Computed values

| crystal | space group | theory | result |
|---|---|---|---|
| TlH2Cl3 | C2/c | r2SCAN meta-GGA | thallium 6s occupation number per atom 2.0; barycentre of the filled part of the Tl 6s band referenced to the valence band edge E_v -2.68 eV; thallium 6p occupation number per atom 0.6; hydrogen 1s occupation number per atom 0.5; barycentre of the filled part of the H 1s band referenced to the valence band edge E_v -5.16 eV; chlorine 3p occupation number per atom 5.4 |
| GdCuO3 | R-3c | r2SCAN meta-GGA | gadolinium 5d occupation number per atom 1.2; barycentre of the filled part of the Gd 5d band referenced to the valence band edge E_v -3.33 eV; gadolinium 4f occupation number per atom 7.1; barycentre of the filled part of the Gd 4f band referenced to the valence band edge E_v -3.32 eV; copper 3d occupation number per atom 8.9; barycentre of the filled part of the Cu 3d band referenced to the valence band edge E_v -3.74 eV |
| CrVF5 | C2/c | r2SCAN+U | V_zz(Cr) 7.98 ×10²¹ V/m²; η_Q(Cr) 0.36; Cr quadrupolar coupling constant C_Q (absolute value) 28.9 MHz; highest ν_NQR(Cr) 14.8 MHz; V_zz(V) -7.04 ×10²¹ V/m²; η_Q(V) 0.22 |
| NiRu3P8 | P2/m | r2SCAN meta-GGA | elastic constant C46 10.3 GPa |